{"formula": "trigonal NbSe2Te2Zr", "sg": "#164", "xc": "rev-vdW-DF2", "E_f [eV atom⁻¹]": -0.81}
{"formula": "cubic LiRhSnTi", "sg": "#216", "xc": "HSE06", "theoretical band-gap energy [eV]": 1.69}
{"formula": "trigonal SSe5Sn2Ta", "sg": "#156", "xc": "HSE06+D3(BJ)", "D(E) averaged from about 0.2 eV below to about 0.2 eV above E_F [states/eV per atom]": 0.210}
{"formula": "monoclinic C3Mo4Ta2", "sg": "#12", "xc": "BEEF-vdW", "D(E) averaged from about 0.2 eV below to about 0.2 eV above E_F [states/eV per atom]": 0.453}
{"formula": "orthorhombic AlAsIn3P2Sb", "sg": "#46", "case": "+2% (001) biaxial strain", "xc": "CHGNet 0.3.0 (machine-learned potential)", "atomic volume [Å^3/atom]": 27.5}
{"formula": "1T-platinum disulfide", "case": "+2.25% shear deformation between [11-20] and [0001]", "xc": "HSE06+D3", "avg. NN distance r_NN [Å]": 2.369, "shortest S nearest-neighbour distance [Å]": 2.369, "longest S bond length in the first coordination shell [Å]": 2.372}
{"formula": "triclinic C18H12N2S2", "sg": "#2", "xc": "HISS", "theoretical minimum direct band gap [eV]": 1.404}
{"formula": "orthorhombic BaIn2Ir", "sg": "#63", "case": "-0.5% (001) biaxial strain", "xc": "PBEsol", "D(E) averaged from about 0.2 eV below to about 0.2 eV above E_F [states/eV per atom]": 0.470, "E_strain [meV per atom]": 0.282, "⟨σ_∥⟩ (tension positive) [GPa]": -0.247}